LaAlGe (lanthanum aluminum germanide) (space group I41md), (110) surface; r2SCAN; specific surface energy 1.02 J/m^2